Calculated properties

We ran r2SCAN on Bi3Hg3Pu2 (space group #47) and found that its modulus of elasticity in shear is 18 GPa and its Young's modulus is 49 GPa.
When a (111)-oriented surface of TaLi7O6 (space group #1) is calculated with r2SCAN (remark: may be polar), the γ_surf is 0.81 J m⁻².
We ran r2SCAN+rVV10 on WTi2Pb27O33 (space group #1) (remark: the magnetic order is undecided) and found that its max. atomic moment is 0.28 μ_B, its saturation magnetic polarisation Js is 0.01 T and its magnitude of the spin polarisation P at the Fermi energy is 3 %.
We ran r2SCAN on a (101)-oriented surface of Pb5Au3Ba2 (space group #72) and found that its vacuum work function is 3.58 eV.
We ran the study of a defect (r2SCAN, against HSE06's band edges) on cobalt on the gallium site in ordered Ga0.75Al0.25N (space group #8) and found that its mid-gap defect formation energy in the most favourable chemical-potential limit is 2.49 eV.
When Sn6Fe6Lu (space group #191) is calculated with PBEsol, the ΔHf is -0.13 eV atom⁻¹.
We ran r2SCAN on a (011)-oriented surface of Zr5BaO11 (space group #14) and found that its γ_surf is 1.10 J m⁻².
We ran r2SCAN on Tl3Mg3Sc2 (space group #47) and found that its mass density is 7.16 g/cm3, its ΔE vs. competing phases is 15 meV atom⁻¹, its cohesive energy per atom is 2.65 eV atom⁻¹ and its density of states at the Fermi level is 0.44 per eV per atom.
When the (01-15) surface of Y4N3S (space group R-3m) is calculated with r2SCAN, the vacuum work function is 2.51 eV.
We ran r2SCAN+rVV10 on TlPt (space group #194) and found that its modulus of elasticity in shear is 31 GPa and its Young's modulus is 86 GPa.
When Ni3ZrAs2 (space group #12) is calculated with r2SCAN+rVV10, the mass density is 8.40 g/cm3, the ΔE vs. competing phases is 27 meV atom⁻¹, the cohesive energy per atom is 5.11 eV atom⁻¹ and the density of states at the Fermi level is 0.49 per eV per atom.
We ran r2SCAN on the (213) surface of Pd2Bi (space group I4/mmm) and found that its vacuum work function is 4.33 eV.